Simulation summary

At the DFT-PBEsol level, a (10-11) slab of Au6CuSn12 in R-3, No. 148 (7.7 Å thick) shows a surface energy per unit area of 0.63 J m-2. According to HSEsol, a neutral Rh monovacancy (site 1 of 4) in Y3Rh8Ga in Cm, No. 8 (36-atom supercell) has an electronic density of states near the Fermi level (within about 0.4 eV) of 0.623 states/eV per atom. According to DFT-HSE06, a (11-20) slab of EuAuAs in P63/mmc, No. 194 (6.6 Å thick) has a max. atomic spin moment m_s of 6.962 μB. According to DFT-r2SCAN, a neutral Sb-on-Au antisite in Au2Ga2Sb in P63/mmc (30-atom cell) has an electronic density of states near the Fermi level (within about 0.4 eV) of 0.332 states/eV per atom. According to DFT-HSE06, Sr substituting for Fr in Fr2Pd3Te4 in Fmmm (1 in 8) has a theoretical largest gap near E_F of 0.969 eV and a theoretical energy gap between occupied and unoccupied states of 0.000 eV. According to DFT-PBEsol, Ca2ZnNAs in P21/m, No. 11 has a m_e* of 0.68 mₑ. At the DFT-HSE06 level, CsZnTlF4 in Fmm2 shows an atomic volume of 18.9 Å^3/atom. At the PET-OMat-S (machine-learned potential) level, HfPdCu in I4mm, No. 107 shows an incompressibility of 148 GPa. According to DFT-HSE06, the (001) surface of CaCoF4 in I41/a (8.2 Å film) has an ionisation energy of 7.47 eV. According to DFT (LDA), Sc2CrH6 in Fm-3m, No. 225 has a m_e* of 0.58 mₑ. At the SCAN+rVV10 level, a (10-10)-cut slab of MgScCu2 (around 11 Å in thickness, indices relative to the ordered structure's axes) shows an electronic density of states near the Fermi level (within about 0.2 eV) of 0.665 states/eV per atom. At the r2SCAN+SOC level, a neutral Hg self-interstitial in MgCd2HgS4 in Pm, No. 6 (32-atom host supercell, chemical potentials taken from the elemental phases) (remark: doubtful: it includes the strain energy of another functional's geometry) shows a formation energy of 2.09 eV. At the r2SCAN+rVV10 level, Pt incorporated on the Co sublattice (site 1 of 2) in Ca3Co2O6 in R-3c, No. 167 (site fraction 1/8) shows an energy of substitution of 2.20 eV. At the DFT-PBEsol level, As incorporated on the Te sublattice in Pb2CdSeTe2 in P-3m1, No. 164 (site fraction 1/8) (remark: doubtful) shows a net spin magnetisation per cell of 0.259 μB and a max. atomic spin moment m_s of 0.037 μB. According to r2SCAN+rVV10, MgSnSi2O6 in R3, No. 146 has a theoretical smallest direct gap of 3.501 eV. According to DFT (LDA), Ga incorporated on the Sn sublattice (3-fold site) in tritin tetraoxide in P21/c, No. 14 (site fraction 1/12) has a net spin magnetisation per cell of 0.999 μB. At the PET-OMat-S (machine-learned potential) level, CsRbTlBi in Imm2 shows a softest optical mode frequency at q = 0 (negative if unstable) of 18.00 cm-1. According to DFT-PBEsol, a (10-10)-cut slab of Zr3Mn3Ge2Si (around 11 Å in thickness, indices relative to the ordered structure's axes, outermost Ge exchanged for Ga) has an electron work function of 3.75 eV. According to DFT-PBEsol, Br incorporated on the B sublattice in AlB2-type niobium diboride in P6/mmm, No. 191 (12.5% Br doping) has an electronic density of states near the Fermi level (within about 0.4 eV) of 0.410 states/eV per atom. According to HISS, a (10-10)-cut slab of Y3PdAl3Si2 (around 12 Å in thickness, indices relative to the ordered structure's axes, outermost Y exchanged for La) has an electronic density of states near the Fermi level (within about 0.2 eV) of 0.176 states/eV per atom. According to TM, Pt substituting for Cu in orthorhombic CuGeO3 in Pmma (1 in 6) (remark: not the ground state; doubtful: it includes the strain energy of another functional's geometry) has an energy of substitution of 1.30 eV. According to DFT-r2SCAN, Hf incorporated on the Zr sublattice (4-fold site) in Zr3TiO8 in Fmm2, No. 42 (site fraction 1/6) has a lattice parameter along the a axis of 7.103 angstrom, a cell length b of 7.143 angstrom, a unit cell dimension c of 10.45 angstrom, a doped-site bond distance d_avg, averaged over the 4 nearest neighbours of 2.033 angstrom and an atomic volume change ΔΩ/Ω_0 of -0.459 %. At the rev-vdW-DF2 level, Ca3PbMo2O10 in Pmm2 shows an optical absorption threshold at 10 per micron of 2.777 eV, a reflectivity at 589 nm of 15.77 %, a refractive index at 589 nm of 2.317, a k (589 nm) of 0.000, a refractive index at 193 nm of 2.200 and a k (193 nm) of 1.232. According to HSE06+D3, a sheet of Pt3TeS4Se in R3 (2 layers) has a theoretical smallest direct gap of 1.189 eV.